Computed values

(010) calcium fluoride surface (space group Pnma, no. 62), 7.1 Å thick film
functional: HSEsol
electron affinity: 1.1 eV